Computed values

the tantalum niobium tungsten silicide TaNbW2Si8 (space group Cmmm, orthorhombic) (Cmmm configuration, 100% heteroatomic pairs) was studied in PBE (remark: doubtful: it includes the strain energy of another functional's geometry), where its energy relative to the Cmm2 order with 50% unlike pairs equals -0.077 meV/atom.